Simulation summary

Cs2VMnF6 (Fm-3m), on the lattice of Rb2VMnF6
functional: hybrid DFT (HSE06)
calculated electronic band gap: 4.32 eV

LiNbIrTl (F4̄3m)
functional: vdW-DF3-opt1
calculated electronic band gap: 0.65 eV

NaO₃ (P2₁), -0.5% uniaxial deformation along [001]
functional: OFR2
calculated electronic band gap: 0.00 eV

LaPd₂GeSi (I4mm)
functional: hybrid DFT (HSE06)
calculated electronic band gap: 0.00 eV

BaLaZn₂Si₂ (P3̄m1), +2% biaxial strain parallel to (0001), zero out-of-plane strain
functional: hybrid DFT (HSE06)
calculated electronic band gap: 0.00 eV

Cs₃RbAs₄H₄ (P1)
functional: DFT-PBEsol
calculated electronic band gap: 0.38 eV

NaMgAs (P-6m2)
functional: SCAN
calculated electronic band gap: 0.37 eV

MgGa₂O₄ (Cmcm)
functional: r²SCAN0
calculated electronic band gap: 5.91 eV